PBE0-D3(BJ) run on gas-phase reaction LaEt3 → LaHEt2 + C2H4 finished: absolute value of the TS imaginary frequency = 109 cm^-1, length of the C-H bond being cleaved at the first-order saddle point = 2.191 Å, length of the La-C bond being cleaved at the first-order saddle point = 2.912 Å, length of the incipient La-H bond at the first-order saddle point = 2.159 Å